{"formula": "triclinic Sc6P2As3Sb", "sg": "P-1", "case": "Si on the As site (Si_{As}) (site 1 of 2), sublattice concentration 1/9", "xc": "DFT-HSE06", "remark": "doubtful: it includes the strain energy of another functional's geometry", "substitution energy [eV]": 2.32}
{"formula": "tetragonal La2Ni4SbAs3", "sg": "P-4m2", "case": "Ga on the Sb site (Ga_{Sb}), sublattice concentration 1/4", "xc": "r2SCAN+SOC", "remark": "doubtful: it includes the strain energy of another functional's geometry", "substitution energy [eV]": -0.37}
{"formula": "Y4Rh3Pd", "sg": "P4/mmm", "case": "Ni substituting for Rh (site 3 of 3), 1 in 12", "xc": "DFT-HSE06", "substitution energy [eV]": 1.45}
{"formula": "cubic MgScPtCu", "sg": "F-43m", "case": "Ga on the Pt site (Ga_{Pt}), sublattice concentration 1/8", "xc": "DFT-PBEsol", "remark": "doubtful", "substitution energy [eV]": 0.98}
{"formula": "trigonal HfPt2S3Se3", "sg": "P3m1", "case": "Sb on the Se site (Sb_{Se}) (site 2 of 3), sublattice concentration 1/12", "xc": "rVV10", "substitution energy [eV]": 2.18}
{"formula": "Ca5Ge3H", "sg": "Fmmm", "case": "Si substituting for Ge (9-fold site), 1 in 12", "xc": "vdW-DF2", "remark": "doubtful: it includes the strain energy of another functional's geometry", "substitution energy [eV]": 0.39}
{"formula": "B2 CoGa", "case": "Hf on the Co site (Hf_{Co}), sublattice concentration 1/16", "xc": "DFT-r2SCAN", "remark": "doubtful: it includes the strain energy of another functional's geometry", "substitution energy [eV]": 0.17}
{"formula": "ThCuAsO", "sg": "P4/nmm", "case": "Y substituting for Th, 1 in 8", "xc": "DFT-PBEsol", "substitution energy [eV]": 0.37}
{"formula": "rhombohedral GeSi11", "sg": "R3", "case": "In on the Ge site (In_{Ge}), sublattice concentration 1/4", "xc": "DFT-HSE06", "remark": "doubtful", "substitution energy [eV]": 1.55}
{"formula": "orthorhombic Sr3Sn5", "sg": "Cmcm", "case": "Ga on the Sn site (Ga_{Sn}) (11-fold site), sublattice concentration 1/20", "xc": "DFT-r2SCAN", "substitution energy [eV]": 0.12}
{"formula": "rhombohedral CoPdGe2Si2", "sg": "R3m", "case": "Sn on the Si site (Sn_{Si}) (4-fold site), sublattice concentration 1/8", "xc": "DFT-HSE06", "substitution energy [eV]": 0.43}
{"formula": "orthorhombic K2TiO3 (potassium metatitanate)", "sg": "Cmcm", "case": "Zr on the Ti site (Zr_{Ti}), sublattice concentration 1/6", "xc": "DFT-PBEsol", "substitution energy [eV]": -0.02}